Calculated properties

gas-phase electron-impact dissociative ionization BiI₃ + e⁻ → I⁺ + BiI₂ + 2e⁻ / B2GP-PLYP-D3(BJ)//ωB97X-D3(BJ) (remark: not checked against measurements) / thermochemical onset at 0 K: 12.24 eV
CoPtO₂ delafossite, r²SCAN geometry / r2SCAN+SOC + Boltzmann transport with a constant relaxation time (remark: the same calculation in r2SCAN missed its lab check on Hall coefficients for a constant mean free path; the mean Hall coefficient's sign depends on the scattering that is assumed; may not be converged; so anisotropic that a polycrystal's value can lie far from the mean; numerically unsure, as it hardly conducts in one direction) / ordinary low-field Hall coefficient RH for B ∥ a at 295 K (negative for electrons): -0.468 ×10⁻¹⁰ m³/C / RH (ordinary, B → 0, B ∥ c, T = 295 K, negative if electron-like): -2.19 ×10⁻¹⁰ m³/C / ordinary Hall coefficient R0 in the weak-field limit at 295 K, averaged over directions (negative for electron-like carriers): -1.04 ×10⁻¹⁰ m³/C
Si₃H₈* → SiH₃SiHSiH₃* + H* on the Si-terminated Mo₃Si(110) surface / harmonic transition-state theory on r2SCAN+rVV10//rev-vdW-DF2 (remark: the same calculation in rev-vdW-DF2 missed its lab check on barriers; an adsorbate has partly split; it probably has a faster way to split) / log10 of the reverse reaction rate per site in s⁻¹ at unit coverages and 300 °C: 7.5
nitrogen substituting for oxygen in amorphous indium gallium oxide with In:Ga = 1:5, O site with bonds to Ga (1.83, 1.85 Å) and In (2.13 Å) before defect formation, εF at the CBM, μ = ½E(N₂) and ½E(O₂) / r2SCAN (remark: a learned potential made the glass; not checked against measurements, and a related check on crystals missed; a single hole may be bound too weakly; one site in one model) / formation energy in charge state 0: 4.55 eV
C (space group Fd-3m), in shear on (111) along [-1-12], other stresses relaxed / r2SCAN (remark: on a coarse k-mesh that may miss the band edges) / band gap at the r2SCAN maximum stress: 0.00 eV
a-SiO₂ surface, OH coverage 4.1 nm⁻², reaction O-H* + SiH3(NiPr2) → O-SiH3* + HNiPr2 (first ligand exchange), 1.45 nm² slab cell / r2SCAN+rVV10 (remark: not checked against measurements; one patch of a glass that a learned potential made; the reference surface relaxed to a lower form) / ΔE_ads before reaction (negative if bound): -1.10 eV / E_rxn (separated products vs. separated reactants): -0.71 eV / reaction energy from separated reactants to separated products, best site found: -0.82 eV / reaction energy excluding product desorption (separated reactants to adsorbed products): -1.21 eV / product desorption energy: 0.51 eV
single SnTe sheet adopting the SnS crystal structure, at +2% strain along the armchair axis with the other axis held, in a form with no polar shift, on the polar form's lattice / r2SCAN+rVV10 (remark: not checked against measurements) / energy difference ΔE relative to the polar phase: 38.91 meV per 4-atom cell
zincblende Si₀.₅Ge₀.₅, Si vacancy, an ordered alloy, charge +1, spin 1/2, about C3v symmetry, nucleus: Si with 4 Ge at 2.40 Å, 4.68 Å from the atom with the most spin, mean of 3 alike / HSE06 (remark: sensitive to the k-mesh; the isotropic part lacks core polarization) / eigenvalue of A(²⁹Si) closest to zero: 2.34 MHz / median-magnitude eigenvalue of A(²⁹Si): 3.09 MHz / largest-magnitude principal value of the ²⁹Si hyperfine tensor: 3.41 MHz
cubic W (space group Im-3m), freestanding [111]-oriented nanowire, 1.19 nm in diameter,, 19-atom repeat unit, axial transport at 300 K / r2SCAN (remark: not checked against measurements) / ballistic conductance: 17.2 G₀ / ballistic conductance normalised to cross-sectional area: 1.21 ×10¹⁵ S/m² / ballistic G/A as a fraction of the bulk value: 1.45 / σ/σ_bulk in the constant relaxation time approximation with τ = τ_bulk: 0.892
a-InGaZnO (In:Ga:Zn = 3:1:2), In atom (with a share of the trapped electrons; neighbours O at 2.12, 2.15, 2.27 and 2.39 Å; nearest metal In at 2.96 Å; 1.67 Å from the defect) at an O vacancy (charge 0; the missing O was bonded to 2 In and 1 Ga; nearest metals In at 1.7 Å, In at 1.9 Å, Ga at 2.3 Å, In at 3.3 Å and In at 3.7 Å) / HSE06 ΔSCF on r2SCAN geometries (remark: not checked against measurements; a learned potential made the glass; it may ionize in a larger cell) / In 3d binding energy relative to the average for indium in the defect-free film: -0.71 eV
gas-phase dissociative ionization e⁻ + GeEtCl → GeEt⁺ + Cl + 2 e⁻ / PBE0-D3(BJ)//ωB97X-D3(BJ) (remark: not checked against measurements) / thermochemical onset at 0 K: 10.98 eV
gas-phase reaction TiCl3(dmae) → TiCl3 + dmae, dmae: 2-dimethylaminoethoxo / ωB97M(2)//PBE0-D3(BJ) (remark: not checked against measurements) / bond dissociation energy at 298 K (as an enthalpy): 447.0 kJ mol⁻¹
bilayer of MoSSe (S-Mo-Se from the bottom) on MoSSe (Se-Mo-S from the bottom) midway between AbA BcB and AbA CaC stacking, sites labeled bottom to top, uppercase for anions and lowercase for cations / optB86b-vdW (remark: not checked against measurements; sensitive to the choice of valence shells) / stacking energy relative to AbA BcB: 16.88 meV per unit cell / vertical separation between the closest atomic planes of neighboring layers: 3.112 Å
gas-phase dissociative ionization e⁻ + Hf(OMe)4(PH3) → Hf(OMe)3(PH3)⁺ + OCH3 + 2 e⁻ / B2GP-PLYP-D3(BJ)//ωB97X-D3(BJ) (remark: not checked against measurements) / thermochemical onset at 0 K: 9.45 eV
bare Ru(0001), band of the C-H stretch of CH3 bonded to Ru and Si (the 3rd highest in wavenumber of 3 such; one mode per cell) at the reacting site before the step Cl* + SiMe3* → SiMe3Cl (earlier: SiMe3Cl dissociates at its bond to Cl), 1.0 nm² cell / rev-vdW-DF2 (remark: such values missed their lab check in r2SCAN+rVV10) / band position (harmonic approximation): 2512 cm-1
bare, unpassivated (110) NiAl, C atom (bonded to O and Cr, and to Ni of the surface; one of 2 alike) of intact adsorbed Cr(CO)6, coverage 1.08 × 10¹⁴ cm⁻² / RPBE ΔSCF on r2SCAN+rVV10 geometries (remark: not checked against measurements; at best metastable, as a reacted form is lower) / C 1s core-electron binding energy shift (ΔCEBE) from the C with bonded neighbours O and Cr in Cr(CO)₆ vapour, once the pre-adsorption work function is added to the surface value: -3.20 eV
homogeneous gas-phase protolytic reaction between MoO₂Cl₂ and CH₃OH producing MoO₂(CH₃O)Cl and HCl / transition-state theory with Eckart tunneling on PW6B95-D3(BJ)//ωB97X-D3(BJ) (remark: the same calculation in ωB97M-V missed its lab check on rates) / common logarithm of the high-pressure limiting rate coefficient in cm³ molecule⁻¹ s⁻¹ at 100 °C: -19.0 / common logarithm of the high-pressure limiting rate coefficient in cm³ molecule⁻¹ s⁻¹ at 200 °C: -18.0 / common logarithm of the high-pressure limiting rate coefficient in cm³ molecule⁻¹ s⁻¹ at 300 °C: -17.3 / common logarithm of the high-pressure limiting rate coefficient in cm³ molecule⁻¹ s⁻¹ at 400 °C: -16.8
Ga-doped wurtzite Al₀.₇₅Sc₀.₂₅N with Ga on 25% of cation sites, no applied stress, one SQS realization with cell contents Al₂₄Sc₁₂Ga₁₂N₄₈, uniformly poled (one domain) / r2SCAN (remark: not checked against measurements) / elastic stiffness C11: 320 GPa / elastic stiffness C12: 142 GPa / elastic stiffness C13: 123 GPa / elastic stiffness C33: 265 GPa / elastic stiffness C44: 97 GPa
gas-phase dissociative ionization e⁻ + Cu(allyl)2 → Cu(allyl) + allyl⁺ + 2 e⁻ / PBE0-D3(BJ)//ωB97X-D3(BJ) (remark: not checked against measurements) / thermochemical onset at 0 K: 9.68 eV
magnesium-doped HfO₂ in the polar Pca2_1 phase, Mg on 3.12% of cation sites with compensating V_O on 1.56% of O sites, uniform switching through the tetragonal structure, (001) film, ε_biax = -1%, one quasirandom Hf₃₁MgO₆₃ cell / PBEsol (remark: the same calculation in r2SCAN+rVV10 missed its lab check; real films switch at far lower fields) / intrinsic switching field from the maximum slope of the energy path, forward: 16.0 MV/cm / intrinsic coercive field from the maximum slope of the switching path, backward: 13.7 MV/cm
interstitial H near the interface of Si4O5N2 on Si(001), 0.9 Å into the Si from interface 1, bonded to 1 N at charge +1, bonded to 1 Si at charge -1 / HSE06 (remark: one site in one model; a metastable level; a lower state of another sort isn't counted; this method missed its lab check; includes rebonding) / vertical charge transition level above the Si VBM (charge 0 → -1): 0.77 eV / reorganization energy in the final charge state, q = 0 → -1: 0.42 eV / configuration-coordinate difference ΔQ between the 0 and -1 charge states: 7.6 amu^½ Å
P + Bi system (two neutral atoms in free space), putative electronic ground state / scalar-relativistic r2SCAN / HOMO eigenvalue at an interatomic distance of 2.2 Å: -6.42 eV
gas-phase reaction HfCl4 + cyclo[OSiH2OSiH2OSiH2OSiH2] → Hf(OSiH2OSiH2OSiH2OSiH2Cl)Cl3, second reactant: a molecular model of a siloxane ring of four Si; surface modeled: silica / transition-state theory with Eckart tunneling on ωB97M-V//ωB97X-D3(BJ) (remark: not checked against measurements; another of the model's groups binds in the highest saddle, which may lie too low) / common logarithm of the high-pressure limiting rate coefficient in cm³ molecule⁻¹ s⁻¹ at 100 °C: -19.5 / common logarithm of the high-pressure limiting rate coefficient in cm³ molecule⁻¹ s⁻¹ at 200 °C: -18.7 / common logarithm of the high-pressure limiting rate coefficient in cm³ molecule⁻¹ s⁻¹ at 300 °C: -18.1 / common logarithm of the high-pressure limiting rate coefficient in cm³ molecule⁻¹ s⁻¹ at 400 °C: -17.7
bare (111) facet of bixbyite-structured In₂O₃, reaction In* + 3 HCl(g) + 2 PEt3(g) → In vacancy holding 3 H + InCl3(PEt3)2(g) at a top In atom (originally bonded to 5 O), lateral cell area of 1.78 nm² / r2SCAN+rVV10 (remark: not checked against measurements) / overall reaction energy, normalized per atom removed: -4.09 eV